Calculated properties

Calculations on a Ga atom (neighbours O at 1.85, 1.86, 1.89 and 1.89 Å; nearest metal Ga at 2.95 Å; 2.96 Å from the defect) at interstitial H (charge 0; as H on metal; nearest metals Ga at 1.8 Å, Ga at 1.9 Å, Ga at 2.4 Å, Ga at 2.9 Å and Ga at 3.0 Å) in Ga2O3 in the amorphous state with LAK on r2SCAN geometries (remark: a learned potential made the glass; the structure isn't a minimum in HSE06; the isotropic part lacks core polarization; this form is never the stable one in HSE06) yield an isotropic hyperfine coupling a_iso of gallium-69 of 21.4 MHz, a gallium-69 principal hyperfine value of least magnitude of 16.8 MHz, a principal value of A(⁶⁹Ga) with the second-largest magnitude of 17.6 MHz and a ⁶⁹Ga hyperfine principal value (largest in magnitude) of 29.8 MHz. With HSE06 ΔSCF on r2SCAN geometries, we obtain for a Zn atom (neighbours O at 1.90, 1.96 and 2.00 Å; H at 1.64 Å; nearest metal Zn at 2.70 Å; 1.64 Å from the defect) at an O vacancy holding one H (charge -1; as H on metal; the missing O was bonded to 1 In, 1 Ga and 2 Zn; nearest metals In at 1.7 Å, In at 2.1 Å, Zn at 2.2 Å, Ga at 2.7 Å and Zn at 3.2 Å) in amorphous mixed oxide of indium, gallium and zinc in the atomic proportions 1:1:2 (remark: not checked against measurements; a learned potential made the glass; metals trap two of the electrons, and in HSE06 such forms are almost never as stable as charge +1; includes a lasting rearrangement of the glass; without the cell's charged background, about 0.2 eV higher per unit of positive charge) a zinc 2p core-level binding energy minus its mean value in the film without defects of -0.23 eV. With LAK on r2SCAN geometries, we obtain for an O atom (bonded to 2 In and 2 Ga at 1.88 to 2.27 Å) in non-crystalline In-Ga oxide of metal composition In:Ga = 1:1 (undefected host, quenched structure no. 4) (remark: such values missed their lab check; a learned potential made the glass) a C_Q(¹⁷O) of -3.21 MHz. With unimolecular rate theory on ωB97M-V//PBE0-D3(BJ), we obtain for gaseous Co(acac)3 (10 Pa in 100 Pa of N2, acac: acetylacetonate) (remark: this method missed its lab check on main-group rates; the fastest channel needs a change of spin, so may be far slower) an upper bound on the total one-step unimolecular decomposition rate constant, as log10(k/s⁻¹), at 100 °C of -1.6, an upper bound on the total one-step unimolecular decomposition rate constant, as log10(k/s⁻¹), at 200 °C of 3.7, an upper bound on the total one-step unimolecular decomposition rate constant, as log10(k/s⁻¹), at 300 °C of 6.5, an upper bound on the total one-step unimolecular decomposition rate constant, as log10(k/s⁻¹), at 400 °C of 6.8 and a conservative (lower-bound) decomposition temperature, total one-step unimolecular rate of 0.01 s⁻¹ of 95 °C. With ωB97M-V//PBE0-D3(BJ), we obtain for the gas-phase reaction Zn(NEtMe)2 → ZnH(NEtMe) + MeN=CHMe (remark: not checked against measurements) a reaction enthalpy at 298 K of 77.6 kJ/mol, a ΔG (298 K, 1 bar) of 27 kJ/mol, a ΔG (500 K, 1 bar) of -12 kJ/mol and a ΔG (700 K, 1 bar) of -50 kJ/mol. With HSE06 hybrid DFT, we obtain for N on O's site next to Si on Hf's site in HfZrO4 (Pc) (an ordered alloy, in its lowest form at each charge) (remark: its two charges lie on unlike sites or axes; not checked against measurements) a (+3/+2) charge transition level above the VBM of 2.18 eV, a pressure derivative of the (+3/+2) level position above the valence-band maximum of 26 meV/GPa and a d[EC − ε(+3/+2)]/dP of -15 meV/GPa. With r2SCAN meta-GGA, we obtain for N occupying the oxygen site in underdense a-InGaZnO4 (ρ = 4.75 g cm⁻³) (oxygen position formerly bound to gallium (1.86 Å) and zinc (1.96, 2.00, 2.07 Å), electron chemical potential at the CBM, atomic references ½N2 and ½O2) (remark: a learned potential made the glass; not checked against measurements, and a related check on crystals missed; one site in one model) a formation energy in charge state -1 of 4.11 eV. Calculations on TiSi2 (titanium disilicide) (Cmcm) with r2SCAN meta-GGA (remark: not checked against measurements) yield an area-normalised bulk conductance in the ballistic limit ([1-10] direction, 300 K) of 0.238 ×10¹⁵ S/m². Calculations on an inhibitor layer of butanethiol (bound by BuSH → C4H9S* + ½ H2) on bare Co(0001) surface (surface cell area 1.47 nm²) with optB88-vdW//r2SCAN+rVV10 (remark: r2SCAN+rVV10 missed its lab check on layers' densities and losses) yield a differential reaction energy per molecule between coverages of 0 and 0.7 nm⁻² of -1.96 eV, a differential reaction energy per molecule between coverages of 0.7 and 1.4 nm⁻² of -1.95 eV, a differential reaction energy per molecule between coverages of 1.4 and 2 nm⁻² of -2.00 eV, a differential reaction energy per molecule between coverages of 2 and 2.7 nm⁻² of -2.07 eV, a differential reaction energy per molecule between coverages of 2.7 and 3.4 nm⁻² of -1.78 eV and a differential reaction energy per molecule between coverages of 3.4 and 4.1 nm⁻² of -1.92 eV. With r2SCAN + spin-orbit coupling + Boltzmann transport with a constant mean free path, we obtain for Hf5Ge3 (P6_3/mcm) (r2SCAN lattice parameters and atomic positions) (remark: the same calculation in r2SCAN missed its lab check) an initial slope dρ_H/dB of the ordinary Hall resistivity for B ∥ a at 295 K (negative if electron-like) of -1.29 ×10⁻¹⁰ m³/C, a normal Hall coefficient at 295 K in a weak magnetic field parallel to c (negative for n-type conduction) of 8.21 ×10⁻¹⁰ m³/C and a directional mean of the ordinary Hall coefficient for ωcτ ≪ 1 at 295 K (RH < 0 for electrons) of 1.88 ×10⁻¹⁰ m³/C. With RPBE//r2SCAN+rVV10, we obtain for the ligand transfer F* + AlCl(CH3)2 → CH3* + AlFCl(CH3), which hands CH3 to a top Hf atom (originally bonded to 6 F) on HfF4(100) (1.52 nm² supercell) (remark: not checked against measurements) an adsorption energy before reaction (negative if bound) of -0.30 eV, a reaction energy ΔE = E(separated products) − E(separated reactants) of 0.49 eV, a reaction energy from the separated reactants to the adsorbed products, before desorption of -0.08 eV and a product desorption energy of 0.57 eV. With DFT (PBEsol), we obtain for the C11b-phase WSi2 bicrystal boundary of symmetric tilt type, with grain boundary plane (201) and rotation axis [010] (remark: not checked against measurements; a lower structure may exist) a grain-boundary energy, γGB of 2.122 J/m^2. Calculations on a shorted capacitor of tetragonal (P4mm) PbTiO3 (001) between Pt(001) electrodes (17 cation planes thick, ending in TiO2, fcc Pt strained to fit the film, abrupt single-domain model, with Nb in place of all the outermost cations at its top interface, at the top electrode) with RPBE on r2SCAN+rVV10 geometries (remark: the same calculation in r2SCAN+rVV10 missed its lab check; includes any change in the interface's bonding) yield an n-type SBH difference between polarization states (away from minus toward the electrode) of -0.29 eV. Calculations on AlHMe2 adsorbed on bare NiSi(010), in the setting Pnma, whose b is the shortest axis (molecularly adsorbed at 0.89 per nm²) with rev-vdW-DF2 (remark: not checked against measurements; may include a relaxation of the slab itself; partly dissociated, with a bond stretched by over 18%; the thin slab distorts; counts from the monomer, though the vapour can be largely dimers; the surface is metastable, as it has a lower form; at best metastable, as a reacted form is lower in r2SCAN+rVV10) yield an energy of adsorption, negative when adsorption is favorable of -1.88 eV. With optB88-vdW//rev-vdW-DF2, we obtain for amidinate ligand loss from Al(CH3CH(CH2)CH3)2(Me-amd)* to give Al(CH3CH(CH2)CH3)2* and Me-amd* on Al/Rh-terminated RhAl(110) (Me-amd: N,N'-dimethylacetamidinate) (remark: the same calculation in rev-vdW-DF2 missed its lab check) a reaction barrier measured from the adsorbed reactant of 0.19 eV and a transition-state energy relative to the gas-phase reactant of -1.91 eV. Calculations on LaNi2B2C (lanthanum nickel borocarbide) (I4/mmm) (r2SCAN lattice parameters and atomic positions) with DFT (PBEsol) yield a (ρ₀λ)_a, constant mean free path of 10.1 ×10⁻¹⁶ Ω m², a resistivity–mean free path product for transport along c, constant-λ approximation of 19.1 ×10⁻¹⁶ Ω m² and a product of bulk resistivity and electron mean free path ρ0λ (constant λ, conductivity averaged over directions) of 12.0 ×10⁻¹⁶ Ω m². Calculations on isopropoxodimethylaluminium adsorbed on a full inhibitor layer of bis(dimethylamino)dimethylsilane (bound by SiMe2(NMe2)2 + H* → SiC4H12N* + C2H7N; 2.1 per nm²), less one molecule per cell, on amorphous SiO2 with 4.1 OH per nm² (1.45 nm² cell) with r2SCAN+rVV10 (remark: not checked against measurements; one patch of a glass that a learned potential made; the reference layer relaxed to a lower form; the slab has a lower form) yield a non-dissociative adsorption energy (negative if bound) of -1.62 eV. Calculations on cyclo-[CH2CH2CH2CHCH] on Si-terminated CoSi2(111) with r2SCAN+rVV10//rev-vdW-DF2 (remark: the same calculation in rev-vdW-DF2 missed its lab check on binding energies) yield an adsorption Gibbs free energy ΔG_ads(T, p) at T = 200 °C and p = 10 Pa, harmonic approximation of 0.32 eV, an adsorption Gibbs free energy ΔG_ads(T, p) at T = 300 °C and p = 10 Pa, harmonic approximation of 0.60 eV and an adsorption Gibbs free energy ΔG_ads(T, p) at T = 400 °C and p = 10 Pa, harmonic approximation of 0.87 eV. Calculations on electron ionization of gaseous RuF2(NH2) with neutral loss of RuF2 to leave NH2⁺ and 2 free electrons with r2SCAN-D4//ωB97X-D3(BJ) (remark: not checked against measurements; a ground state's spin is unsure) yield a thermochemical onset at 0 K of 13.24 eV. With r2SCAN meta-GGA, we obtain for nitrogen displaced off-center from the silicon lattice site in W5Si3 (pentatungsten trisilicide) (I4/mcm) (silicon site, Wyckoff 4a) a point-defect relaxation volume from a 192-site supercell calculation of 0.9 Å^3, a shortest defect–W distance of 2.00 angstrom, a Δr(N), displacement of the defect atom from the site centre of 1.18 angstrom and a net atomic charge of the N defect atom from Bader analysis of -1.41 e. With RPBE//rev-vdW-DF2, we obtain for C2H5* → C2H4* + H* on the Si-terminated Mo3Si(110) surface a reaction barrier measured from the adsorbed reactant of 1.35 eV. With r2SCAN meta-GGA, we obtain for the Ti_Al-N_i pair in Al (aluminum) (Fm-3m) (108-site supercell, pair separation 3.51 Å, 2 common host neighbors, N coordinated by 4 Al) a minimum N-Al distance of 1.83 angstrom. With r2SCAN meta-GGA, we obtain for P at the Σ3 (111)[1-10] symmetric tilt grain boundary in fcc Rh (most stable interstitial site, one solute atom per 0.75 nm²) (remark: this method missed its lab check) an E_seg relative to a substitutional site in bulk Rh (negative if bound) of 1.02 eV. With DFT (PBEsol), we obtain for zincblende Ga0.75Sc0.25N with 12.5% Y cation substitution (relaxed lattice parameters and positions (zero stress), one Ga30Sc12Y6N48 SQS, no configurational averaging) (remark: not checked against measurements) a relative energy (wurtzite phase = 0) of 70.8 meV per formula unit.